{"compound": "CH3NCH2 adsorbed on Al-terminated Al3Ti(110)", "method": "detailed balance with unit sticking on optB88-vdW//rev-vdW-DF2", "remark": "the same calculation in rev-vdW-DF2 missed its lab check on binding energies", "log10 of the desorption rate constant in s⁻¹ (200 °C)": 3.5, "log10 of the desorption rate constant in s⁻¹ (300 °C)": 6.0, "log10 of the desorption rate constant in s⁻¹ (400 °C)": 7.8}
{"compound": "bare Ru(0001) versus methylated amorphous SiO2 (a model of SiOCH), with 2.8 Si-CH3 and 1.4 OH per nm²", "system": "initial uptake of (1-ethyl-1,4-cyclohexadiene)(ethylbenzene)ruthenium after the inhibitor trimethoxy(propyl)silane (100 Pa; a full layer wherever it stays), precursor at 10 Pa", "method": "transition-state theory on r2SCAN+rVV10 (no better than guessing on published processes)", "remark": "this method missed its lab check on sticking probabilities; first steps on ideal surfaces, not a film's selectivity; one patch of a glass that a learned potential made; the limits are for a further step that takes 1 s or no time; the slab may have a lower form; this approach missed its lab check on selectivity; uptake on Ru(0001) is rough; uptake on SiOCH may be too low", "lower limit of log10 of the uptake rate on Ru(0001) over that on SiOCH (150 °C)": -14.5, "lower limit of log10 of the uptake rate on Ru(0001) over that on SiOCH (250 °C)": -11.3, "lower limit of log10 of the uptake rate on Ru(0001) over that on SiOCH (350 °C)": -10.3, "upper limit of log10 of the uptake rate on Ru(0001) over that on SiOCH (150 °C)": -12.5, "upper limit of log10 of the uptake rate on Ru(0001) over that on SiOCH (250 °C)": -7.2, "upper limit of log10 of the uptake rate on Ru(0001) over that on SiOCH (350 °C)": -4.4}
{"compound": "methylated a-SiO2 representing SiOCH, with surface densities of 2.8 nm⁻² for Si-CH3 and 1.4 nm⁻² for OH", "system": "reaction OH* + PhSH → SPh* + H2O (PhSH = benzenethiol), surface cell area 1.45 nm², p = 10 Pa", "method": "transition-state theory on ωB97M-V//r2SCAN+rVV10", "remark": "not checked against measurements; one patch of a glass that a learned potential made; the slab may have a lower form", "Arrhenius activation energy of desorption of the gaseous product (250 °C) [eV]": 0.23, "log10 of the rate constant of desorption of the gaseous product in s⁻¹ (250 °C)": 12.2}
{"compound": "CHCHC(ads) on O-precovered Rh(211) with an O areal density of 5.6 × 10^14 cm⁻²", "system": "periodic surface cell of 1.07 square nanometres", "method": "RPBE//rev-vdW-DF2", "remark": "the same calculation in rev-vdW-DF2 missed its lab check on clean surfaces; the search may have missed a lower arrangement of the layer", "formation energy (against CH4(g) and H2(g)) [eV]": 4.36, "change in adsorption energy from the clean surface (positive if weaker) [eV]": 0.84}